Calculated properties

Task: estimate the r2SCAN+rVV10 result for monoclinic KHIBr in Pm.
Answer: in-plane electron mass 0.50 m₀, DOS effective mass m_d* of the conduction band 0.42 m₀, effective density of states in the conduction band at 300 K 6.8e+18 per cm³, spacing of the two lowest CBs 0.86 eV, hole effective mass m_h* 0.87 m₀ and m_h* (∥ layers) 2.0 m₀